{"compound": "α-cristobalite SiO2(101) with a single-silanol density of 4.9 nm⁻²", "system": "band of the antisymmetric N-C stretch of CH3 bonded to N (mixed with the rock of CH3 bonded to N; skeletal bend at HfH bonded to five C, N and O; one mode per cell) at the reacting site after the step O-Hf(C5H5)(NMe2)2* → O-HfH(C5H5)(NMe2)* + MeN=CH2 (earlier: HfCp(NMe2)3 binds at O-H and loses NMe2 as HNMe2), cell area 1.6 nm²", "method": "GGA-PBEsol", "remark": "such values missed their lab check in r2SCAN+rVV10; the product may have lower forms", "harmonic wavenumber [cm-1]": 1171}